When monoclinic AlTa₂W₅ (space group Pm, No. 6) is calculated with LAK, the electronic density of states near the Fermi level (within about 0.4 eV) is 0.517 states/eV per atom. When the (110) surface plane of tetragonal Nb₅Cu (space group P4/mmm, No. 123) (t_film = 7.0 Å) is calculated with r²SCAN+SOC, the work function Φ is 4.5 eV. We ran DFT (LDA) on a neutral interstitial H atom in tetragonal HgCr₂O₄ (space group I4₁/amd, No. 141) (supercell size: 28 atoms) (remark: doubtful) and found that its net magnetic moment of the simulation cell (spin only) is 0.345 μ_B and its maximum local spin moment is 3.005 μ_B. We ran r²SCAN+D3(BJ) on a sheet of monoclinic Bi₂SSeI₂ (space group Pm, No. 6) (number of layers: 1) (remark: doubtful) and found that its CBM depth below vacuum is 4.3 eV.